Simulation summary

With r2SCAN, we obtain for antisite Mo on the Si sublattice in molybdenum disilicide in I4/mmm, No. 139 a defect relaxation volume (300-site supercell) of 6.6 Å³ and a Bader charge of the Mo antisite atom of 0.43 e.
With r2SCAN, we obtain for a F atom occupying an O lattice site complexed with a Zr atom occupying a Sc lattice site in cubic scandia in Ia-3, No. 206 (minimum-energy configuration at every charge state) (remark: not checked against measurements) a relaxation volume (charge state -1, electron reservoir at the VBM) of 9.8 Å³ and a defect relaxation volume in charge state -1 at E<sub>F</sub> = E<sub>CBM</sub> of 8.5 Å³.
Calculations on N on O's site next to Si on Al's site in α-Al2O3 in R-3c (in its lowest form at each charge) with DD-r2SCAN (remark: not checked against measurements) yield a relaxation volume in charge state 0 of -0.9 Å³, a dE_f/dε for biaxial strain in the (001) plane, tension positive, q = 0 of 22 meV/%, a minimum ∂E<sub>form</sub>/∂ε over orientations, uniaxial tension along [100] with lateral relaxation, charge state 0 of -1 meV/% and a dE_f/dε for uniaxial stress ∥ [100] (ε > 0 in tension, q = 0, max. over orientations) of 21 meV/%.
Calculations on Mg on Si's site next to N on C's site in 4H-SiC in P63mc (in its lowest form at each charge) with HSE06 (remark: not checked against measurements) yield a relaxation volume in charge state 0 of 4.3 Å³, a dE_f/dε for biaxial strain in the (001) plane, tension positive, q = 0 of -119 meV/%, a minimum ∂E<sub>form</sub>/∂ε over orientations, uniaxial tension along [100] with lateral relaxation, charge state 0 of -80 meV/% and a dE_f/dε for uniaxial stress ∥ [100] (ε > 0 in tension, q = 0, max. over orientations) of -1 meV/%.
With DD-r2SCAN, we obtain for substitutional S complexed with substitutional Te in silicon (minimum-energy configuration at every charge state) a relaxation volume (charge state +1, electron reservoir at the VBM) of 12.3 Å³, a defect relaxation volume in charge state +1 at E<sub>F</sub> = E<sub>CBM</sub> of 9.5 Å³, a slope of defect formation energy vs. (001) biaxial tensile strain, charge state +1, Fermi level at VBM of -96 meV/%, a lowest slope of formation energy vs. tensile strain among defect orientations, uniaxial stress along [110], charge +1, Fermi level at the valence band maximum of -79 meV/% and a max. dE_f/dε over orientations (uniaxial stress ∥ [110], tensile ε > 0, q = +1, E<sub>F</sub> = E<sub>VBM</sub>) of -11 meV/%.
With HSE06, we obtain for a P atom occupying a Si lattice site complexed with an Y atom occupying a Hf lattice site in zircon-type hafnium silicate (minimum-energy configuration at every charge state) (remark: not checked against measurements) a relaxation volume in charge state 0 of 6.7 Å³, a dE_f/dε for biaxial strain in the (001) plane, tension positive, q = 0 of -181 meV/% and a strain derivative of the defect formation energy under uniaxial tension along [100], charge state 0 of -86 meV/%.
With r2SCAN, we obtain for Ga on Sn's site next to Sb on Sn's site in rutile SnO2 in P42/mnm (in its lowest form at each charge) (remark: not checked against measurements) a relaxation volume in charge state 0 of -7.5 Å³, a dE_f/dε for biaxial strain in the (001) plane, tension positive, q = 0 of 87 meV/% and a strain derivative of the defect formation energy under uniaxial tension along [100], charge state 0 of 17 meV/%.
Calculations on the Cr interstitial in c-boron nitride (lowest-energy structure on the migration pathway) with HSE06 (remark: not checked against measurements) yield a relaxation volume (charge state +2, electron reservoir at the VBM) of 16.7 Å³ and a defect relaxation volume in charge state +2 at E<sub>F</sub> = E<sub>CBM</sub> of 17.7 Å³.
With PBEsol, we obtain for a Mg atom occupying a Zn lattice site complexed with a vacant Zn site in zinc blende ZnS (lowest-energy structure on the migration pathway) (remark: a rival form or path lies close; not checked against measurements) a relaxation volume (charge state -2, electron reservoir at the VBM) of -5.3 Å³ and a defect relaxation volume in charge state -2 at E<sub>F</sub> = E<sub>CBM</sub> of -22.8 Å³.
Calculations on a Mg atom occupying a Zr lattice site complexed with a Ta atom occupying a Zr lattice site in monoclinic zirconium dioxide (minimum-energy configuration at every charge state) with r2SCAN (remark: not checked against measurements) yield a relaxation volume (charge state -2, electron reservoir at the VBM) of -0.7 Å³ and a defect relaxation volume in charge state -2 at E<sub>F</sub> = E<sub>CBM</sub> of -1.0 Å³.
With r2SCAN, we obtain for the Fe interstitial in rhombohedral perovskite LAO (lowest-energy structure on the migration pathway) (remark: rough, as the host's stress is far from linear; a rival form or path lies close; not checked against measurements) a relaxation volume (charge state +3, electron reservoir at the VBM) of 19.6 Å³ and a defect relaxation volume in charge state +3 at E<sub>F</sub> = E<sub>CBM</sub> of 16.7 Å³.
With DD-r2SCAN, we obtain for Mn on Ga's site next to interstitial H in wurtzite GaN in P63mc (in its lowest form at each charge) (remark: not checked against measurements) a relaxation volume (charge state +1, electron reservoir at the VBM) of 7.4 Å³, a defect relaxation volume in charge state +1 at E<sub>F</sub> = E<sub>CBM</sub> of 13.4 Å³, a slope of defect formation energy vs. (001) biaxial tensile strain, charge state +1, Fermi level at VBM of -134 meV/%, a lowest slope of formation energy vs. tensile strain among defect orientations, uniaxial stress along [100], charge +1, Fermi level at the valence band maximum of -94 meV/% and a max. dE_f/dε over orientations (uniaxial stress ∥ [100], tensile ε > 0, q = +1, E<sub>F</sub> = E<sub>VBM</sub>) of -21 meV/%.